DFT results

DFT-PBEsol predicts that the band of the Si-F stretch of F bonded to Si (8 modes per cell) on 2×1-reconstructed (100) face of silicon with one fluorine atom chemisorbed on every dimer atom (cell area 1.2 nm²) has an avg. bond length (stretching bonds) of 1.614 angstrom. rev-vdW-DF2 gives the band of the O-H stretch of hydrogen-bonded OH bonded to two Al and Hf (2 modes per cell) at the reacting site after the step O-H* + HfI4 → O-HfI3* + HI on hydroxyl-covered (0001) face of alpha-Al2O3 with 15.3 bridged OH groups/nm² (cell area 1.4 nm²) (remark: the product may have lower forms) an avg. bond length (stretching bonds) of 1.000 angstrom. r2SCAN+rVV10 predicts that the band of the symmetric C-H stretch of CH2 bonded to C and N (the lower in wavenumber of 2 such; one mode per cell) at the reacting site after the step O-H* + Hf(NEtMe)4 → O-Hf(NEtMe)3* + HNEtMe on hydroxylated (101) face of α-cristobalite SiO2 with 4.9 OH nm⁻² present as single silanols (cell area 1.6 nm²) (remark: the product may have lower forms) has an avg. bond length (stretching bonds) of 1.105 angstrom and a Cartesian IFC between the bonded atoms in the bond direction of 26.4 eV/Å². DFT-PBEsol predicts that the band of the antisymmetric N-H stretch of hydrogen-bonded NH2 bonded to Si (one mode per cell) at the reacting site after the step N-H* + MoF6 → N-MoF5* + HF on β-Si3N4(0001) with 6.0 NH2/nm² and 6.0 NH/nm² (cell area 1.5 nm²) (remark: the product may have lower forms) has an avg. bond length (stretching bonds) of 1.025 angstrom. DFT-PBEsol gives the band of the Hf-O stretch of OH bonded to Hf (one mode per cell) at the reacting site before the step O-H* + Hf(OMe)4 → O-Hf(OMe)3* + MeOH on hydroxylated monoclinic HfO2(-111) slab carrying 2.3 bridging and 2.3 terminal OH groups per square nanometer (cell area 1.3 nm²) an avg. bond length (stretching bonds) of 2.049 angstrom. rev-vdW-DF2 gives the band of the N-H stretch of NH bonded to Al and Hf (one mode per cell) at the reacting site after the step N-H* + Hf(NEtMe)4 → N-Hf(NEtMe)3* + HNEtMe on AlN(10-10) passivated with one NH2 group on every outermost Al and one H atom on every outermost N (cell area 0.9 nm²) (remark: the product may have lower forms) an avg. bond length (stretching bonds) of 1.034 angstrom.